RPBE gives Ge diffusion along the coincidence interface of Cu(111) with Ta-terminated WC-type TaN(0001) (4:3 heterointerface supercell, azimuthal angle 30°, misfit strain of -0.6% and -0.6% accommodated in TaN) (remark: the same calculation in r2SCAN missed its lab check; an idealized interface) a segregation energy from its most stable site in bulk Cu (negative if bound) of -0.40 eV.

DFT-r2SCAN gives Si diffusion along the Σ3 (111)[1-10] symmetric tilt grain boundary in fcc Cu (remark: this method missed its lab check) a segregation energy from its most stable site in bulk Cu (negative if bound) of -0.02 eV.